When Lu on the Al site at the 180° domain boundary on the (10-10) plane in wurtzite AlN (IDB* zigzag wall, q = 0, 185 Å² of wall per defect) is calculated with r²SCAN+rVV10, the shortest bond length of Lu at its most favourable position at the domain wall is 2.10 angstrom, the net atomic charge of Lu from Bader analysis, most stable site at the DW is 1.94 e, the smallest Lu bond length, lower-energy domain is 2.11 angstrom and the Bader charge of Lu in its preferred domain is 1.92 e.

We ran r²SCAN on PBEsol geometries on randomly distributed substitutional Nb on Ni sites in orthorhombic nickel monosilicide (NiSi) (space group Pnma, no. 62) (concentration 6% on the nickel sublattice, 3.1 per 100 sites overall) and found that its rough proportion of the projected density of states (PDOS) at the Fermi energy due to nickel is 72 %, its rough proportion of the projected density of states (PDOS) at the Fermi energy due to silicon is 17 % and its rough proportion of the projected density of states (PDOS) at the Fermi energy due to niobium is 12 %.

When the reaction Cu(hfac)(vtms)(g) + [AlCl3]2(g) + 2 H2(g) → CuAl(s) + Al(hfac)Cl2(g) + vtms(g) + 4 HCl(g) (hfac: hexafluoroacetylacetonate, vtms: vinyltrimethylsilane, SiC5H12) is calculated with optB88-vdW//rev-vdW-DF2 (remark: this method missed its lab check, putting depositions too far uphill), the electronic contribution to the reaction energy is 3.18 eV, the Gibbs free energy change at 200 °C for gaseous reactants and products each at 1 bar is 1.64 eV, the Gibbs free energy change at 300 °C for gaseous reactants and products each at 1 bar is 1.32 eV and the Gibbs free energy change at 400 °C for gaseous reactants and products each at 1 bar is 1.02 eV.

When the aqueous cleavage of the Si-O bond of Si(OSiH3)2(OH)-OH (a cluster model of SiO2) by HF2⁻ with NH4⁺ (3 further explicit waters, etchant at 1 mol/L, its parts already together, associative path) is calculated with ωB97M-V/C-PCM//B3LYP-D4 (remark: this method missed its lab check), the ΔG‡ at 25 °C (maximum rise in G from the reactants or any prior minimum) is 64.3 kJ/mol and the log10 of the pseudo-first-order Eyring rate constant per bond in s⁻¹ at 25 °C and 1 mol/L preassociated etchant is 1.5.

We ran GGA-PBEsol on the band of the O-H stretch of weakly hydrogen-bonded OH bonded to Si (the higher in wavenumber of 2 such; 3 modes per cell) at the reacting site before the step O-H* + Hf(OMe)4 → O-Hf(OMe)3* + MeOH on α-cristobalite SiO2(101) surface with 4.9 single silanol groups per nm² (cell covering 1.6 square nanometres) (remark: not checked against measurements) and found that its surface-normal component of the infrared intensity per cell is 4.0 km/mol.

When an H on metal at an O vacancy holding two H (charge +2) in a-InGaZnO (In:Ga:Zn = 1:2:1) is calculated with HSE06 on r²SCAN geometries (remark: such values missed their lab check, which had only other elements; a learned potential made the glass; some sites include a lasting rearrangement of the glass), the mean magnitude of the ²H quadrupolar coupling constant C_Q over 8 sites is 0.061 MHz, the lowest absolute value of C_Q(²H) across 8 sites is 0.035 MHz, the ²H quadrupole coupling e²qQ/h (C_Q), largest magnitude among 8 sites is 0.079 MHz and the 1σ variation over 8 sites in the unsigned ²H NMR quadrupolar coupling C_Q is 0.016 MHz.

We ran r²SCAN+rVV10 on the band of the Ge-N stretch of NH2 bonded to Ge (mixed with the wag of NH2 bonded to Ge; one mode per cell) at the reacting site after the step NH3(g) → NH2* + H* (at the two atoms of one dimer (bare Ge and bare Ge)) on H/Si(001)-(2×1) (fully covered apart from the reacting sites) (cell covering 2.4 square nanometres) (remark: the product may have lower forms) and found that its harmonic frequency is 669 cm^-1 and its harmonic freq. (deuterated, H → D) is 601 cm^-1.

When an ordered monolayer of the amine C18H39N (R-NH2 → RNH2*, R = octadecyl) on bare Au(111) is calculated with rev-vdW-DF2 (remark: not checked against measurements; without the herringbone reconstruction; a small difference, which magnifies errors; at one density or more, not every molecule is bonded to the surface), the ΔE_rxn per additional molecule for a coverage change from 3.92 to 4.58 nm⁻² (exothermic if negative) is -1.2 eV and the ΔE_rxn per additional molecule for a coverage change from 4.58 to 5.49 nm⁻² (exothermic if negative) is -2.9 eV.

When the ligand transfer Cl* + Hacnac → acnac* + HCl (acnac = 4-iminopent-2-en-2-olate), which hands acnac to a top Cu atom (originally bonded to 3 Cl) on CuCl(110) (1.60 nm² cell) is calculated with HSE06-D3(BJ)//r²SCAN+rVV10 (remark: r2SCAN+rVV10 missed its lab check on barriers; a higher saddle may lie on the way; no saddle was found; other bonds change too; the product has a lower form; the whole slab distorted, so it may not be the real surface), the highest overall barrier between any state and a later state, with the desorption step counted is 2.71 eV.

When a C atom (bonded to 2 O, and to N and 2 Ta of the surface) of intact adsorbed CO2 on bare, distorted (100) surface of cubic TaN (areal coverage of 0.65 per square nanometer) is calculated with r²SCAN ΔSCF on r²SCAN+rVV10 geometries (remark: not checked against measurements; the thin slab distorts; the surface is metastable, as it has a lower form; the slab is probably too thin, so it may be 0.4 eV off; a bond of the surface opens), the C 1s BE shift from C with 2 bonded O neighbors in CO2 vapor (WF of the adsorbate-free surface added) is -7.34 eV, the initial-state C 1s binding energy shift (vs. C bound to 2 O in gaseous CO2, work function of the adsorbate-free surface added) is -2.07 eV and the final-state (FS) term of the C 1s CLS (ref. C bound to 2 O in CO2 gas, adsorbate-free surface WF added) is -5.27 eV.

We ran LAK on r²SCAN geometries on an O atom (bonded to 2 Ga and 1 Zn; 3.24 Å from the defect) at interstitial H (charge -1; as H on metal; nearest metals Zn at 1.7 Å, Zn at 1.7 Å, Ga at 2.6 Å, Ga at 3.0 Å and Zn at 3.4 Å) in amorphous Ga-Zn-O with Ga:Zn = 1:1 (remark: such values missed their lab check; a learned potential made the glass; the structure isn't a minimum in HSE06; usually not the lowest form at this charge) and found that its oxygen-17 quadrupolar coupling C_Q is 4.12 MHz.

We ran harmonic transition-state theory on rev-vdW-DF2 on the reaction cyclo[CCCHCCH(O)CH]* → CHCCCHCCHO* on Ir(100) (remark: this method missed its lab check on barriers) and found that its base-10 logarithm of the forward reaction rate constant in s⁻¹ at 200 °C is 6.9, its base-10 logarithm of the forward reaction rate constant in s⁻¹ at 300 °C is 8.1, its base-10 logarithm of the forward reaction rate constant in s⁻¹ at 400 °C is 9.0 and its log10(k_−1/s⁻¹), reverse step, T = 300 °C is -8.5.

When interstitial Al (Al_i) in periclase (magnesia) (charge state +1, free-carrier scattering neglected, defect concentration 1 × 10²⁰ cm⁻³) is calculated with r²SCAN + T-matrix and Boltzmann transport (remark: this method missed its lab check on dopants that give free carriers; the defect's scattering is probably a little low), the mean inverse phonon lifetime at 2 THz from defect-induced force-constant changes alone is 11 ns⁻¹, the mean inverse phonon lifetime at 3 THz from defect-induced force-constant changes alone is 99 ns⁻¹, the mean inverse phonon lifetime at 4 THz from defect-induced force-constant changes alone is 370 ns⁻¹, the mean inverse phonon lifetime at 6 THz from defect-induced force-constant changes alone is 320 ns⁻¹, the mean inverse phonon lifetime at 8 THz from defect-induced force-constant changes alone is 310 ns⁻¹ and the mean inverse phonon lifetime at 12 THz from defect-induced force-constant changes alone is 320 ns⁻¹.

We ran harmonic transition-state theory on rev-vdW-DF2 on the reaction SiH3N(CH3)2* → SiH2N(CH3)2* + H* on Si-terminated tetragonal MoSi2(112) precovered with 6.5 Br per nm² (1.24 nm² cell) (remark: this method missed its lab check on clean surfaces' barriers; the layer has a lower arrangement that the search missed; the surface itself rearranges; may be too fast, as any rise to the separated fragments isn't counted) and found that its decadic logarithm of the reactive sticking coefficient at 300 °C in the absence of blocking by the layer is -10.2.

When the Si-F pair (Si_C–F_C) in 4H-silicon carbide (space group P63mc, no. 186) (charge-state-specific ground-state geometry) is calculated with r²SCAN (remark: not checked against measurements), the (3+/+) defect level above the top of the valence band is 0.11 eV, the rate of change with pressure of ET − EV for the (+3/+1) level is -7 meV/GPa and the pressure derivative of the (+3/+1) level depth below the conduction-band minimum is 9 meV/GPa.

When Hf0.5Zr0.5O2:(Y,F) in the polar Pca2₁ phase, 3.12% cation-site Y and 1.56% anion-site F (zero external stress, one Zr16Hf15YO63F SQS supercell, one domain, index 1 for the long axis and 3 for the polar axis, pointing along P relative to fluorite) is calculated with GGA-PBEsol (remark: not checked against measurements), the piezoelectric charge constant d33 is -2.2 pm/V, the piezoelectric charge constant d31 is -2.4 pm/V, the piezoelectric charge constant d32 is -2.4 pm/V, the piezoelectric charge constant d15 is -2.8 pm/V, the piezoelectric charge constant d24 is 8.4 pm/V and the effective thin-film piezoelectric constant d33,f, clamped in plane, along c is -3.79 pm/V.